Simulation summary

According to r2SCAN+rVV10 fit to orders, Cr2Se2IBr (space group Pmm2) has a magnon bandwidth by the fit to orders of 91 meV, a Curie-Weiss temperature by the fit to orders of 361 K and a mean-field ordering temperature by the fit to orders of 362 K.
At the r2SCAN level, W3SiN5 (space group P-3) shows an energy of formation of -0.74 eV per atom.
According to r2SCAN, Lu3Mn2Si3 (space group Cmcm) has a volume of 18.3 Å³ per atom.
According to r2SCAN, Cu2RhTiO6 (space group P-1) has an energy of formation of -1.54 eV per atom.
According to r2SCAN, La3Th4Ga3 (space group P63mc) has a density of 8.50 g/cm³, an energy above competing phases of 62 meV/atom, a cohesive energy of 4.76 eV/atom and a states at Fermi level of 0.76 per eV per atom.
At the r2SCAN level, silver titanate (space group Cmc21) shows a calculated band gap of 0.88 eV.
At the r2SCAN level, Al6Ta2WO9 (space group P321) shows a density of 7.86 g/cm³, an energy above competing phases of 37 meV/atom, a cohesive energy of 6.68 eV/atom and a states at Fermi level of 0.16 per eV per atom.
According to r2SCAN, IrV2O6 (space group P321) has a net moment of 0.11 μB per atom.
According to r2SCAN with spin-orbit coupling in second variation, Fe4CoSiB2 (space group I4/mcm) has an orbital moment of the most magnetic atom in r2SCAN of 0.046 μB.
According to r2SCAN, the (331) facet of Sc2PtAl (space group Fm-3m) has a work function of 3.62 eV.
According to r2SCAN, Ga2ZrO3 (space group P21/c) has an energy of formation of -2.40 eV per atom.
At the r2SCAN+U level, lithium nickel oxide (space group C2/m) shows a net moment of 0.00 μB per atom.
According to r2SCAN, Mn2Al13 (space group P-1) has a net moment of 0.00 μB per atom.
At the r2SCAN+U level, LiMgTiSbO6 (space group R3) shows a bulk modulus of 129 GPa.
At the r2SCAN+rVV10 level, RuNb2O7 (space group C2/m) shows a net moment of 0.00 μB per atom.
According to r2SCAN+U+rVV10, AuCr2SbO4 (space group R-3m) (remark: the magnetic order is undecided) has a largest atomic moment of 2.49 μB, a magnetisation of 0.00 T, a size of the spin polarisation at Fermi level of 0.00 % and a lead of parallel spins over the best other order of -1 meV per magnetic atom.
According to r2SCAN+rVV10, Bi2GeS5 (space group P21/c) has a density of 5.10 g/cm³, an energy above competing phases of 28 meV/atom and a cohesive energy of 3.47 eV/atom.
At the r2SCAN level, the (01-15) facet of Pt3AlO2 (space group R-3m) shows a surface energy of 1.46 J/m².
At the r2SCAN level, CuInO (space group P3) shows a density of 7.82 g/cm³, an energy above competing phases of 60 meV/atom, a cohesive energy of 4.03 eV/atom and a states at Fermi level of 0.13 per eV per atom.
At the r2SCAN level, Ti3Mo2C3N2 (space group R-3m) shows an energy of formation of -1.07 eV per atom.
According to r2SCAN, DyMnCo4 (space group P63mc) has a volume of 13.9 Å³ per atom.
At the r2SCAN+U level, CuMgO2 (space group Pmma) shows an energy of formation of -1.90 eV per atom.
At the r2SCAN+rVV10 level, ZrMnP2S (space group Pmmn) shows a density of 4.56 g/cm³, an energy above competing phases of 104 meV/atom, a cohesive energy of 4.96 eV/atom and a states at Fermi level of 0.08 per eV per atom.
According to r2SCAN, Mn4Rh2IrPt (space group I4/mmm) has a shear modulus of 102 GPa and a Young's modulus of 256 GPa.